DFT results

At the PBE+D3(BJ) level, IrPtO4 [P-3m1] (+0.8% biaxial strain in the (0001) plane) shows a density of states within about 0.2 eV of the Fermi energy of 0.454 states/eV per atom, an elastic strain energy of 2.096 meV atom⁻¹ and a mean in-plane stress (negative in compression) of 3.436 GPa.